Relaxed structures from a DFT study of these cases:
- tetrakis(dimethylamido)hafnium adsorbed on a full inhibitor layer of acetic acid (bound by AcOH → C2H3O2* + ½ H2; 5.2 per nm²) on bare cubic TaN(100), distorted
- the reaction [C2H3O2]* + Hf(NMe2)4 → NMe2* + [C2H3O2]Hf(NMe2)3* (Hf(NMe2)4 = tetrakis(dimethylamido)hafnium) at a full inhibitor layer of acetic acid (bound by AcOH → C2H3O2* + ½ H2; 5.2 per nm²) on bare cubic TaN(100), distorted
- the reaction Hf(NMe2)4 → C8H23HfN4* + H* (by C-H scission, on the surface's metal atoms; Hf(NMe2)4 = tetrakis(dimethylamido)hafnium) at a full inhibitor layer of acetic acid (bound by AcOH → C2H3O2* + ½ H2; 5.2 per nm²) on bare cubic TaN(100), distorted
- the reaction Hf(NMe2)4 → Hf(NMe2)3* + NMe2* (Hf(NMe2)4 = tetrakis(dimethylamido)hafnium) at a full inhibitor layer of acetic acid (bound by AcOH → C2H3O2* + ½ H2; 5.2 per nm²) on bare cubic TaN(100), distorted
- tetrakis(dimethylamido)hafnium adsorbed on a full inhibitor layer of acetic acid (bound by AcOH → C2H3O2* + ½ H2; 5.2 per nm²), less one molecule per cell, on bare cubic TaN(100), distorted
- the reaction Hf(NMe2)4 → C8H23HfN4* + H* (by C-H scission, on the surface's metal atoms; Hf(NMe2)4 = tetrakis(dimethylamido)hafnium) at a full inhibitor layer of acetic acid (bound by AcOH → C2H3O2* + ½ H2; 5.2 per nm²), less one molecule per cell, on bare cubic TaN(100), distorted
- the reaction Hf(NMe2)4 → Hf(NMe2)3* + NMe2* (Hf(NMe2)4 = tetrakis(dimethylamido)hafnium) at a full inhibitor layer of acetic acid (bound by AcOH → C2H3O2* + ½ H2; 5.2 per nm²), less one molecule per cell, on bare cubic TaN(100), distorted

They can include metastable forms and reference structures, such as a clean host or a free molecule. Learned potentials proposed many of the starting structures, and made any amorphous part.

A slab (C24H48HfN52O16Ta48), relaxed in r2SCAN+rVV10 with the first 32 atoms held:
189
Lattice="12.4087 0 0 0 12.4087 0 0 0 30" pbc="T T F"
N 0 0 6
N 3.102 0 6
N 6.204 0 6
N 9.306 0 6
Ta 1.551 1.551 6
Ta 4.653 1.551 6
Ta 7.755 1.551 6
Ta 10.858 1.551 6
N 0 3.102 6
N 3.102 3.102 6
N 6.204 3.102 6
N 9.306 3.102 6
Ta 1.551 4.653 6
Ta 4.653 4.653 6
Ta 7.755 4.653 6
Ta 10.858 4.653 6
N 0 6.204 6
N 3.102 6.204 6
N 6.204 6.204 6
N 9.306 6.204 6
Ta 1.551 7.755 6
Ta 4.653 7.755 6
Ta 7.755 7.755 6
Ta 10.858 7.755 6
N 0 9.306 6
N 3.102 9.306 6
N 6.204 9.306 6
N 9.306 9.306 6
Ta 1.551 10.858 6
Ta 4.653 10.858 6
Ta 7.755 10.858 6
Ta 10.858 10.858 6
Ta 2.934 -0.001 8.129
N 4.661 1.37 8.078
N 10.867 1.375 8.087
N 1.55 1.729 8.086
N 7.753 1.726 8.079
Ta 3.276 3.102 8.132
Ta 9.475 3.1 8.124
N 1.55 4.47 8.083
N 7.754 4.478 8.077
N 4.662 4.834 8.075
N 10.866 4.826 8.084
Ta 2.933 6.203 8.13
Ta 9.145 6.206 8.127
N 4.66 7.574 8.075
N 10.869 7.579 8.075
N 1.547 7.936 8.078
N 7.749 7.931 8.075
Ta 3.275 9.308 8.131
Ta 9.474 9.305 8.128
N 1.546 10.678 8.082
N 7.75 10.681 8.073
N 4.663 11.04 8.073
N 10.867 11.032 8.086
Ta 9.148 12.407 8.13
Ta 0.151 0 8.287
Ta 6.359 0.001 8.283
Ta 6.056 3.102 8.274
Ta 12.268 3.1 8.292
Ta 0.154 6.201 8.275
Ta 6.357 6.204 8.282
Ta 6.052 9.306 8.269
Ta 12.263 9.308 8.289
N 3.148 0.001 10.294
Ta 1.49 1.464 10.307
Ta 7.695 1.451 10.299
Ta 4.725 1.64 10.294
Ta 10.93 1.64 10.307
N 3.07 3.099 10.306
N 9.267 3.103 10.283
Ta 4.722 4.568 10.289
Ta 10.936 4.563 10.301
Ta 1.494 4.73 10.302
Ta 7.695 4.753 10.294
N 3.149 6.203 10.292
N 9.355 6.202 10.297
Ta 1.493 7.674 10.294
Ta 7.698 7.669 10.29
Ta 4.722 7.839 10.29
Ta 10.925 7.837 10.294
N 3.068 9.305 10.303
N 9.268 9.305 10.297
Ta 4.718 10.773 10.287
Ta 10.928 10.759 10.313
Ta 1.492 10.938 10.3
Ta 7.7 10.946 10.288
N 9.355 12.407 10.304
N 0.132 3.098 10.541
N 6.341 3.104 10.5
N 6.083 6.207 10.509
N 12.298 6.202 10.515
N 0.13 9.301 10.527
N 6.332 9.308 10.492
N 6.081 12.404 10.507
N 12.289 12.404 10.53
O 1.677 1.118 12.401
O 7.75 1.101 12.404
O 4.654 1.982 12.399
O 10.693 1.988 12.388
O 4.649 4.238 12.39
O 10.71 4.243 12.385
O 1.685 5.087 12.395
O 7.776 5.097 12.398
O 1.671 7.343 12.379
O 7.793 7.352 12.387
O 10.793 8.14 12.38
O 4.647 8.184 12.392
O 4.646 10.44 12.388
O 10.787 10.396 12.413
O 1.679 11.271 12.391
O 7.767 11.255 12.386
C 10.442 3.118 12.911
C 1.869 6.22 12.934
C 1.866 12.396 12.945
C 4.637 3.113 12.972
C 7.819 6.227 12.97
C 4.625 9.313 12.967
C 10.701 9.259 12.969
C 7.735 12.376 12.973
H 8.623 3.127 13.902
H 3.528 0.019 14.198
C 9.679 3.129 14.192
H 3.523 6.427 14.178
C 2.451 6.25 14.312
C 2.442 12.389 14.326
C 10.408 9.218 14.437
C 4.563 3.118 14.47
C 7.954 6.244 14.463
H 9.319 9.211 14.544
C 4.528 9.315 14.463
C 7.652 12.366 14.47
H 10.73 12.334 14.558
H 9.021 6.311 14.698
H 3.468 9.266 14.729
H 6.727 0.456 14.769
H 11.948 1.17 14.777
H 9.869 2.232 14.777
H 3.524 2.936 14.756
H 9.877 4.029 14.766
H 2.308 5.304 14.822
H 7.663 11.347 14.849
H 8.481 0.525 14.894
H 2.127 0.859 14.884
H 5.169 2.312 14.882
H 4.874 4.08 14.869
H 12.021 5.238 14.907
H 7.563 5.328 14.901
H 2.037 7.077 14.887
H 7.461 7.122 14.878
H 10.802 8.302 14.876
H 5.022 8.439 14.879
H 10.8 10.097 14.94
H 4.944 10.233 14.873
H 2.185 11.474 14.854
H 1.153 3.226 15.029
C 11.466 0.323 15.271
H 12.227 11.95 15.418
C 11.951 5.176 16.005
C 1.012 3.266 16.122
H 10.967 5.548 16.3
H 0.295 5.86 16.423
N 10.868 0.718 16.532
H 1.104 2.236 16.498
H 7.3 3.41 16.476
N 12.135 3.825 16.483
H 1.85 3.836 16.554
H 9.527 11.492 16.695
H 7.888 1.765 16.757
C 7.773 2.747 17.218
C 10.332 11.991 17.255
Hf 10.942 2.528 17.475
H 11.104 11.233 17.463
N 9.051 3.251 17.654
H 8.517 5.305 17.689
H 7.066 2.648 18.057
H 9.913 12.302 18.218
C 8.936 4.522 18.341
H 9.919 4.871 18.681
H 1.183 3.008 19.03
H 8.292 4.453 19.23
N 11.647 2.301 19.384
C 0.577 2.598 19.841
H 9.801 1.61 20.112
H 1.09 1.701 20.223
C 10.826 1.777 20.454
H 0.573 3.337 20.657
H 11.211 0.821 20.843
H 10.776 2.475 21.305

A slab (C24H48HfN52O16Ta48), relaxed in r2SCAN+rVV10 with the first 32 atoms held:
189
Lattice="12.4087 0 0 0 12.4087 0 0 0 30" pbc="T T F"
N 0 0 6
N 3.102 0 6
N 6.204 0 6
N 9.306 0 6
Ta 1.551 1.551 6
Ta 4.653 1.551 6
Ta 7.755 1.551 6
Ta 10.858 1.551 6
N 0 3.102 6
N 3.102 3.102 6
N 6.204 3.102 6
N 9.306 3.102 6
Ta 1.551 4.653 6
Ta 4.653 4.653 6
Ta 7.755 4.653 6
Ta 10.858 4.653 6
N 0 6.204 6
N 3.102 6.204 6
N 6.204 6.204 6
N 9.306 6.204 6
Ta 1.551 7.755 6
Ta 4.653 7.755 6
Ta 7.755 7.755 6
Ta 10.858 7.755 6
N 0 9.306 6
N 3.102 9.306 6
N 6.204 9.306 6
N 9.306 9.306 6
Ta 1.551 10.858 6
Ta 4.653 10.858 6
Ta 7.755 10.858 6
Ta 10.858 10.858 6
N 4.656 1.372 8.077
N 10.861 1.373 8.085
N 1.548 1.728 8.085
N 7.752 1.73 8.076
Ta 3.272 3.103 8.131
Ta 9.477 3.102 8.125
N 1.546 4.472 8.083
N 7.751 4.476 8.077
N 4.659 4.833 8.076
N 10.862 4.83 8.082
Ta 2.929 6.202 8.129
Ta 9.137 6.207 8.13
N 4.656 7.576 8.075
N 10.865 7.577 8.074
N 1.545 7.933 8.077
N 7.747 7.936 8.073
Ta 3.271 9.308 8.131
Ta 9.475 9.306 8.131
N 1.543 10.679 8.082
N 7.748 10.679 8.073
N 4.659 11.038 8.073
N 10.862 11.035 8.083
Ta 2.929 12.406 8.128
Ta 9.138 12.407 8.132
Ta 0.146 0.001 8.287
Ta 6.354 0.002 8.274
Ta 6.054 3.102 8.275
Ta 12.264 3.1 8.284
Ta 0.149 6.201 8.277
Ta 6.353 6.205 8.276
Ta 6.051 9.307 8.271
Ta 12.259 9.307 8.28
N 3.142 0.002 10.293
N 9.348 -0.001 10.307
Ta 1.481 1.466 10.306
Ta 7.69 1.457 10.293
Ta 4.717 1.643 10.293
Ta 10.923 1.636 10.304
N 3.061 3.102 10.306
N 9.26 3.104 10.285
Ta 4.716 4.565 10.291
Ta 10.924 4.568 10.299
Ta 1.488 4.738 10.303
Ta 7.689 4.75 10.294
N 3.143 6.205 10.293
N 9.348 6.203 10.303
Ta 1.485 7.675 10.293
Ta 7.695 7.673 10.289
Ta 4.714 7.844 10.29
Ta 10.917 7.834 10.291
N 3.058 9.307 10.303
N 9.261 9.306 10.302
Ta 4.712 10.77 10.287
Ta 10.916 10.765 10.309
Ta 1.484 10.944 10.301
Ta 7.693 10.943 10.288
N 0.121 3.104 10.533
N 6.334 3.104 10.503
N 6.075 6.21 10.502
N 12.289 6.202 10.518
N 0.119 9.306 10.518
N 6.326 9.308 10.496
N 6.075 12.406 10.499
N 12.281 12.406 10.531
O 1.668 1.123 12.401
O 7.738 1.108 12.397
O 4.639 1.978 12.398
O 10.688 1.985 12.385
O 4.639 4.234 12.395
O 10.704 4.24 12.381
O 1.674 5.092 12.399
O 7.736 5.097 12.4
O 1.659 7.348 12.379
O 7.757 7.352 12.389
O 10.794 8.148 12.377
O 4.64 8.183 12.395
O 4.639 10.439 12.389
O 10.79 10.403 12.406
O 1.67 11.275 12.392
O 7.754 11.262 12.387
C 10.432 3.115 12.905
C 1.849 6.226 12.939
C 1.858 12.401 12.945
C 4.612 3.107 12.973
C 7.712 6.228 12.971
C 4.621 9.313 12.97
C 10.715 9.266 12.966
C 7.716 12.386 12.969
H 8.608 3.157 13.887
C 9.663 3.129 14.182
H 3.483 6.421 14.213
H 3.526 12.405 14.188
C 2.405 6.261 14.327
C 2.439 12.393 14.324
C 10.485 9.242 14.446
C 4.492 3.113 14.468
C 7.561 6.241 14.464
C 4.535 9.315 14.466
C 7.631 12.386 14.466
H 9.484 9.637 14.636
H 10.746 12.258 14.565
H 3.427 3.151 14.714
H 6.489 6.184 14.68
H 3.482 9.209 14.743
H 6.81 0.626 14.774
H 11.897 1.161 14.763
H 9.826 2.221 14.758
H 9.884 4.018 14.765
H 2.239 5.322 14.844
H 10.56 8.226 14.826
H 7.479 11.377 14.842
H 8.55 0.392 14.887
H 2.149 0.875 14.876
H 4.909 2.203 14.895
H 4.972 3.997 14.887
H 11.989 5.237 14.923
H 8.041 5.373 14.912
H 1.992 7.098 14.887
H 7.949 7.166 14.883
H 5.08 8.467 14.879
H 11.196 9.897 14.948
H 4.908 10.253 14.871
H 2.167 11.487 14.86
H 1.098 3.22 15.037
C 11.451 0.305 15.274
H 12.249 11.976 15.452
C 11.906 5.171 16.019
C 0.957 3.254 16.13
H 10.918 5.544 16.303
H 7.232 3.433 16.449
H 0.247 5.851 16.45
N 10.819 0.701 16.518
H 1.044 2.222 16.499
N 12.082 3.817 16.493
H 1.798 3.818 16.566
H 7.83 1.782 16.681
H 9.543 11.423 16.684
C 7.708 2.749 17.172
C 10.315 11.965 17.25
Hf 10.874 2.515 17.459
H 11.113 11.243 17.485
N 8.984 3.247 17.623
H 8.433 5.296 17.704
H 7.001 2.622 18.007
H 9.864 12.274 18.2
C 8.862 4.502 18.337
H 9.843 4.851 18.682
H 1.105 2.977 19.048
H 8.22 4.41 19.227
N 11.562 2.276 19.372
C 0.487 2.565 19.849
H 9.703 1.588 20.071
H 0.99 1.665 20.235
C 10.726 1.745 20.427
H 0.474 3.302 20.668
H 11.1 0.782 20.809
H 10.67 2.433 21.285

A slab (C24H48HfN52O16Ta48), relaxed in r2SCAN+rVV10 with the first 32 atoms held:
189
Lattice="12.4087 0 0 0 12.4087 0 0 0 30" pbc="T T F"
N 0 0 6
N 3.102 0 6
N 6.204 0 6
N 9.306 0 6
Ta 1.551 1.551 6
Ta 4.653 1.551 6
Ta 7.755 1.551 6
Ta 10.858 1.551 6
N 0 3.102 6
N 3.102 3.102 6
N 6.204 3.102 6
N 9.306 3.102 6
Ta 1.551 4.653 6
Ta 4.653 4.653 6
Ta 7.755 4.653 6
Ta 10.858 4.653 6
N 0 6.204 6
N 3.102 6.204 6
N 6.204 6.204 6
N 9.306 6.204 6
Ta 1.551 7.755 6
Ta 4.653 7.755 6
Ta 7.755 7.755 6
Ta 10.858 7.755 6
N 0 9.306 6
N 3.102 9.306 6
N 6.204 9.306 6
N 9.306 9.306 6
Ta 1.551 10.858 6
Ta 4.653 10.858 6
Ta 7.755 10.858 6
Ta 10.858 10.858 6
N 1.533 1.742 8.05
N 1.561 7.952 8.05
Ta 2.93 0.016 8.148
N 4.652 1.378 8.061
N 10.87 1.37 8.055
N 7.766 1.727 8.079
Ta 3.231 3.12 8.148
N 7.75 4.461 8.074
N 4.663 4.829 8.069
N 10.864 4.853 8.053
Ta 2.925 6.207 8.148
Ta 9.129 6.203 8.141
N 4.677 7.569 8.078
N 10.841 7.578 8.079
N 7.74 7.929 8.07
Ta 3.289 9.301 8.133
N 1.551 10.677 8.076
N 7.759 10.672 8.075
N 4.646 11.044 8.075
N 10.881 11.026 8.071
Ta 9.15 12.397 8.131
Ta 9.486 3.112 8.163
Ta 12.26 3.129 8.2
N 1.542 4.531 8.178
Ta 0.163 6.228 8.197
Ta 9.476 9.299 8.15
Ta 0.167 0.003 8.266
Ta 6.046 3.09 8.268
Ta 6.366 6.193 8.276
Ta 6.05 9.306 8.267
Ta 12.263 9.3 8.284
Ta 6.36 12.403 8.26
Ta 1.527 7.703 10.246
Ta 1.507 1.457 10.283
Ta 7.703 1.465 10.287
Ta 4.69 1.647 10.284
Ta 10.914 1.602 10.253
N 9.249 3.082 10.32
Ta 4.722 4.587 10.289
Ta 10.884 4.553 10.264
Ta 7.715 4.736 10.297
N 3.104 6.161 10.301
N 9.392 6.199 10.33
Ta 7.738 7.653 10.293
Ta 10.943 7.834 10.284
Ta 4.737 7.863 10.285
N 3.081 9.319 10.309
N 9.277 9.293 10.317
Ta 10.926 10.739 10.291
Ta 4.731 10.788 10.289
Ta 1.515 10.914 10.293
Ta 7.698 10.96 10.292
N 3.154 12.394 10.322
N 9.365 12.4 10.309
N 0.097 3.117 10.377
N 3.034 3.152 10.364
N 0.037 6.1 10.448
N 6.08 0.024 10.487
N 6.334 3.104 10.487
N 6.096 6.213 10.498
N 0.133 9.307 10.5
N 6.354 9.304 10.479
N 12.31 12.384 10.479
Ta 1.557 4.549 10.868
O 10.805 1.921 12.342
H 1.339 3.53 12.262
O 1.595 1.069 12.376
O 7.754 1.133 12.396
O 4.59 1.994 12.388
O 10.721 4.171 12.362
O 4.659 4.25 12.392
O 7.773 5.075 12.402
O 7.791 7.331 12.4
O 1.696 7.712 12.361
O 4.737 8.206 12.403
O 10.85 8.172 12.405
O 10.825 10.429 12.38
O 4.714 10.461 12.391
O 1.601 11.223 12.387
O 7.75 11.286 12.397
O 1.961 5.515 12.697
C 10.554 3.031 12.899
C 7.711 0.006 12.972
C 4.55 3.122 12.964
C 7.753 6.204 12.976
C 4.839 9.338 12.963
C 10.782 9.308 12.966
C 1.641 12.356 12.956
C 2.043 6.726 13.06
H 11.268 5.61 13.931
H 8.831 2.968 14.054
C 9.91 2.978 14.247
H 0.769 4.059 14.208
C 4.299 3.139 14.441
H 3.678 6.732 14.359
C 2.61 6.957 14.426
C 5.204 9.375 14.418
C 1.796 12.375 14.448
C 7.643 6.197 14.473
C 10.63 9.337 14.459
H 6.258 9.665 14.464
C 7.545 12.407 14.463
H 3.226 3.303 14.586
H 0.018 6.761 14.6
H 2.849 0.161 14.669
H 6.659 5.8 14.737
H 2.474 7.991 14.737
H 9.784 8.711 14.745
H 6.478 12.278 14.667
H 10.187 2.061 14.763
H 10.153 3.851 14.848
H 10.481 10.358 14.803
H 1.208 0.783 14.869
H 7.872 0.938 14.9
H 4.581 2.193 14.897
H 4.825 3.97 14.908
H 8.394 5.534 14.906
C 11.642 6.048 14.861
H 7.743 7.204 14.869
H 5.082 8.405 14.89
H 11.526 8.919 14.921
H 4.624 10.138 14.937
H 1.511 11.418 14.879
H 8.078 11.564 14.902
H 2.169 6.257 15.137
C 0.519 4.073 15.264
H 10.824 6.605 15.327
N 12.131 5.023 15.784
H 0.859 3.278 15.92
H 8.832 7.519 16.908
H 10.21 2.916 17.237
H 11.416 1.633 17.34
H 10.499 7.799 17.43
H 2.027 5.344 17.642
H 7.692 5.402 17.653
C 9.543 7.351 17.731
Hf 11.581 5.206 17.803
H 2.349 7.077 17.771
C 10.894 2.402 17.929
N 9.701 5.942 18.035
C 1.926 6.213 18.304
C 8.456 5.332 18.442
N 11.82 3.344 18.529
H 9.182 7.917 18.602
H 10.274 1.893 18.681
H 8.603 4.276 18.675
N 0.538 6.429 18.667
H 0.976 1.968 18.864
H 0.719 8.5 19.063
H 2.552 6.029 19.19
H 8.042 5.817 19.339
C 0.372 2.715 19.401
C 0.366 7.57 19.535
H 1.048 3.463 19.819
H 11.722 7.702 19.794
H 12.291 2.196 20.238
H 0.928 7.451 20.473

A slab (C24H48HfN52O16Ta48), relaxed in r2SCAN+rVV10 with the first 32 atoms held:
189
Lattice="12.4087 0 0 0 12.4087 0 0 0 30" pbc="T T F"
N 0 0 6
N 3.102 0 6
N 6.204 0 6
N 9.306 0 6
Ta 1.551 1.551 6
Ta 4.653 1.551 6
Ta 7.755 1.551 6
Ta 10.858 1.551 6
N 0 3.102 6
N 3.102 3.102 6
N 6.204 3.102 6
N 9.306 3.102 6
Ta 1.551 4.653 6
Ta 4.653 4.653 6
Ta 7.755 4.653 6
Ta 10.858 4.653 6
N 0 6.204 6
N 3.102 6.204 6
N 6.204 6.204 6
N 9.306 6.204 6
Ta 1.551 7.755 6
Ta 4.653 7.755 6
Ta 7.755 7.755 6
Ta 10.858 7.755 6
N 0 9.306 6
N 3.102 9.306 6
N 6.204 9.306 6
N 9.306 9.306 6
Ta 1.551 10.858 6
Ta 4.653 10.858 6
Ta 7.755 10.858 6
Ta 10.858 10.858 6
N 1.515 7.948 8.029
N 4.623 1.371 8.077
N 10.855 1.38 8.076
N 1.553 1.738 8.064
N 7.779 1.708 8.084
Ta 3.243 3.14 8.117
Ta 9.483 3.112 8.138
N 7.748 4.451 8.063
N 4.664 4.835 8.076
N 10.866 4.839 8.059
Ta 9.127 6.194 8.137
N 4.707 7.552 8.069
N 10.843 7.58 8.052
N 7.739 7.922 8.075
N 1.542 10.666 8.08
N 7.727 10.659 8.074
N 4.631 11.015 8.069
N 10.875 11.038 8.074
Ta 2.911 12.403 8.131
Ta 9.144 12.363 8.125
N 1.567 4.535 8.2
Ta 0.173 6.209 8.17
Ta 2.945 6.235 8.189
Ta 3.264 9.261 8.152
Ta 9.463 9.303 8.163
Ta 0.155 0.009 8.273
Ta 6.044 3.08 8.257
Ta 12.286 3.126 8.275
Ta 6.374 6.182 8.273
Ta 6.037 9.29 8.272
Ta 12.232 9.315 8.252
Ta 6.342 12.396 8.261
Ta 1.573 7.693 10.231
N 9.349 0.009 10.296
Ta 1.513 1.435 10.3
Ta 7.684 1.448 10.289
Ta 4.733 1.591 10.281
Ta 10.944 1.672 10.29
N 3.082 3.085 10.278
N 9.266 3.087 10.305
Ta 4.738 4.533 10.293
Ta 10.935 4.573 10.275
Ta 7.752 4.734 10.286
N 9.388 6.203 10.315
Ta 7.704 7.658 10.296
Ta 4.691 7.801 10.288
Ta 10.892 7.862 10.254
N 3.044 9.325 10.334
N 9.24 9.304 10.325
Ta 4.688 10.738 10.297
Ta 10.895 10.781 10.29
Ta 1.456 10.898 10.292
Ta 7.69 10.95 10.288
N 3.136 12.38 10.303
N 3.09 6.083 10.399
N 0.007 6.162 10.353
N 0.147 3.116 10.54
N 6.353 3.092 10.468
N 6.093 6.182 10.488
N 0.097 9.288 10.454
N 6.312 9.278 10.485
N 6.072 12.377 10.501
N 12.281 12.403 10.496
Ta 1.582 4.562 10.849
H 2.074 3.661 12.25
O 1.517 7.682 12.338
O 1.591 1.052 12.395
O 7.797 1.123 12.393
O 4.732 1.924 12.376
O 10.834 2.002 12.395
O 4.809 4.176 12.397
O 10.788 4.257 12.374
O 7.795 5.06 12.388
O 7.761 7.316 12.395
O 4.601 8.138 12.384
O 10.783 8.163 12.362
O 4.62 10.395 12.396
O 10.777 10.42 12.383
O 1.557 11.205 12.38
O 7.802 11.275 12.39
O 1.098 5.511 12.698
C 4.971 3.038 12.934
C 10.642 9.285 12.934
C 10.75 3.134 12.959
C 7.74 6.186 12.969
C 4.588 9.264 12.967
C 1.615 12.331 12.962
C 7.867 12.402 12.966
C 1.112 6.725 13.054
H 6.644 2.893 14.147
H 2.823 3.844 14.191
C 5.565 2.999 14.305
C 10.537 3.14 14.444
H 3.659 6.06 14.435
C 0.656 7.036 14.446
C 10.209 9.282 14.369
H 9.133 9.483 14.365
C 8.099 12.397 14.447
C 7.579 6.177 14.458
H 0.461 8.101 14.546
C 4.513 9.241 14.463
C 1.781 12.315 14.45
H 9.462 3.034 14.621
H 9.179 12.326 14.607
H 6.504 6.088 14.667
H 12.173 6.454 14.674
H 2.855 12.308 14.656
H 5.375 3.928 14.837
H 10.387 8.314 14.831
H 5.289 8.578 14.85
H 3.549 8.818 14.759
H 1.351 0.803 14.891
H 7.742 0.911 14.897
H 5.209 2.136 14.866
H 11.041 2.291 14.905
H 10.873 4.079 14.878
H 8.081 5.315 14.895
H 7.942 7.105 14.893
H 10.699 10.081 14.923
H 4.622 10.241 14.875
H 1.344 11.415 14.877
H 7.626 11.531 14.906
H 1.453 6.75 15.144
C 2.466 3.899 15.224
H 1.446 4.298 15.183
C 3.755 5.885 15.503
H 2.418 2.881 15.624
N 3.321 4.735 16.061
H 4.326 6.572 16.116
H 4.36 0.505 16.353
H 2.914 1.178 17.126
H 6.599 1.315 17.109
H 6.297 4.687 17.069
C 3.961 0.909 17.298
H 6.469 6.36 17.597
N 4.725 2.046 17.768
Hf 3.858 3.89 17.898
H 3.968 0.087 18.03
C 6.101 1.68 18.021
C 6.338 5.331 17.962
H 1.259 5.374 18.01
H 0.118 4.06 18.34
H 6.668 2.534 18.397
H 7.244 5.051 18.519
C 1.001 4.591 18.729
H 6.173 0.877 18.769
N 5.135 5.185 18.762
N 2.119 3.691 18.931
H 0.929 2.045 19.523
H 0.7 5.08 19.666
H 5.213 7.095 19.658
C 1.796 2.631 19.863
C 5.133 6.033 19.929
H 2.641 1.947 19.975
H 4.208 5.895 20.492
H 5.975 5.804 20.597
H 1.549 3.027 20.859

A slab (C16H24N48O16Ta48), relaxed in r2SCAN+rVV10 with the first 32 atoms held:
152
Lattice="12.4087 0 0 0 12.4087 0 0 0 22.5" pbc="T T F"
N 0 0 6
N 3.102 0 6
N 6.204 0 6
N 9.306 0 6
Ta 1.551 1.551 6
Ta 4.653 1.551 6
Ta 7.755 1.551 6
Ta 10.858 1.551 6
N 0 3.102 6
N 3.102 3.102 6
N 6.204 3.102 6
N 9.306 3.102 6
Ta 1.551 4.653 6
Ta 4.653 4.653 6
Ta 7.755 4.653 6
Ta 10.858 4.653 6
N 0 6.204 6
N 3.102 6.204 6
N 6.204 6.204 6
N 9.306 6.204 6
Ta 1.551 7.755 6
Ta 4.653 7.755 6
Ta 7.755 7.755 6
Ta 10.858 7.755 6
N 0 9.306 6
N 3.102 9.306 6
N 6.204 9.306 6
N 9.306 9.306 6
Ta 1.551 10.858 6
Ta 4.653 10.858 6
Ta 7.755 10.858 6
Ta 10.858 10.858 6
Ta 9.143 0.001 8.129
N 4.657 1.375 8.078
N 10.867 1.372 8.078
N 1.551 1.73 8.078
N 7.752 1.731 8.078
Ta 3.275 3.11 8.134
Ta 9.476 3.101 8.13
N 1.545 4.471 8.077
N 7.753 4.479 8.076
N 4.668 4.838 8.074
N 10.867 4.828 8.079
Ta 2.937 6.201 8.132
Ta 9.146 6.208 8.132
N 4.661 7.577 8.078
N 10.871 7.576 8.077
N 1.55 7.933 8.077
N 7.749 7.935 8.076
Ta 3.275 9.309 8.133
Ta 9.476 9.299 8.13
N 1.547 10.675 8.078
N 7.753 10.681 8.077
N 4.663 11.04 8.076
N 10.864 11.029 8.081
Ta 2.934 12.406 8.128
Ta 6.358 0.002 8.279
Ta 6.055 3.105 8.276
Ta 12.262 3.1 8.285
Ta 0.157 6.202 8.274
Ta 6.361 6.208 8.281
Ta 6.054 9.308 8.277
Ta 12.263 9.304 8.286
Ta 0.154 12.406 8.274
N 3.15 0 10.298
N 9.357 0 10.299
Ta 1.496 1.463 10.295
Ta 7.701 1.465 10.294
Ta 4.725 1.636 10.295
Ta 10.926 1.641 10.297
N 3.069 3.097 10.308
N 9.27 3.104 10.302
Ta 4.718 4.567 10.293
Ta 10.932 4.562 10.299
Ta 1.502 4.732 10.294
Ta 7.703 4.747 10.295
N 3.153 6.204 10.302
N 9.36 6.204 10.304
Ta 1.499 7.668 10.294
Ta 7.705 7.672 10.295
Ta 4.727 7.84 10.295
Ta 10.926 7.845 10.297
N 3.069 9.304 10.304
N 9.27 9.31 10.302
Ta 4.719 10.771 10.294
Ta 10.933 10.766 10.3
Ta 1.497 10.938 10.295
Ta 7.7 10.951 10.294
N 6.088 0 10.511
N 0.135 3.099 10.516
N 6.337 3.106 10.502
N 6.09 6.205 10.508
N 12.296 6.202 10.505
N 0.135 9.302 10.517
N 6.337 9.31 10.506
N 12.293 12.407 10.507
O 1.621 1.123 12.389
O 7.81 1.134 12.393
O 4.649 1.976 12.396
O 10.808 1.971 12.393
O 4.643 4.232 12.394
O 10.811 4.227 12.394
O 1.619 5.073 12.388
O 7.784 5.079 12.396
O 1.615 7.33 12.39
O 7.785 7.336 12.395
O 4.62 8.176 12.394
O 10.803 8.177 12.392
O 4.613 10.433 12.392
O 10.809 10.433 12.395
O 1.62 11.275 12.39
O 7.811 11.286 12.393
C 7.87 0.005 12.967
C 4.654 3.104 12.972
C 10.739 3.099 12.966
C 1.692 6.201 12.961
C 7.778 6.208 12.972
C 4.557 9.305 12.967
C 10.725 9.303 12.965
C 1.706 12.404 12.96
C 10.5 3.094 14.446
C 1.941 6.205 14.439
C 10.457 9.306 14.439
C 1.99 12.401 14.431
C 8.077 0.006 14.452
C 4.723 3.113 14.469
C 7.718 6.2 14.47
C 4.35 9.304 14.451
H 3.073 12.298 14.547
H 9.156 0.03 14.631
H 9.424 2.975 14.599
H 3.018 6.327 14.584
H 3.272 9.259 14.631
H 9.378 9.43 14.568
H 5.767 3.278 14.75
H 6.681 6.005 14.758
H 1.676 0.928 14.888
H 7.634 0.893 14.9
H 4.395 2.16 14.878
H 11.003 2.246 14.91
H 4.132 3.934 14.871
H 10.819 4.033 14.892
H 1.629 5.263 14.885
H 8.334 5.395 14.868
H 1.439 7.05 14.908
H 8.023 7.161 14.877
H 4.81 8.425 14.9
H 10.758 8.362 14.889
H 10.953 10.149 14.917
H 4.738 10.218 14.895
H 1.517 11.546 14.911
H 7.673 11.507 14.896
